| Compound | Symmetry | Case | Method | Remark | Electron-phonon coupling strength λ | Electron mean free path at 300 K [nm] |
|---|---|---|---|---|---|---|
| Ag₃NPd | Pm3̄m | - | GGA-PBEsol | doubtful | 0.074 | 26.20 |
| C₂Mo₃ | C2/m | - | r²SCAN | doubtful | 1.441 | 1.402 |
| Au₂Ba₂In | Immm | - | r²SCAN | - | 0.539 | 4.364 |
| VPd | Pmma | - | GGA-PBEsol | - | 0.658 | 2.941 |
| Ge₂Si₂TaV | Amm2 | - | r²SCAN | - | 0.287 | 10.79 |
| PtRhScZn | F4̄3m | - | GGA-PBEsol | - | 0.224 | 17.23 |
| AgMgPdZn | F4̄3m | on the lattice of MgRhPdZn | r²SCAN | - | 0.250 | 20.50 |
| V₂WZr | Fm3̄m | - | r²SCAN | doubtful | 1.661 | 1.272 |
| InRhRuTi | F4̄3m | - | r²SCAN | doubtful | 0.044 | 54.37 |
| NbTiVW | F4̄3m | - | r²SCAN | - | 1.258 | 1.612 |
| AlB₄Zr | Pmma | 2 + 2 superlattice | r²SCAN | - | 0.337 | 13.97 |
| SnTi₂Zn₂ | Cmmm | on the lattice of Sc2Zn2Sn | GGA-PBEsol | - | 0.433 | 2.328 |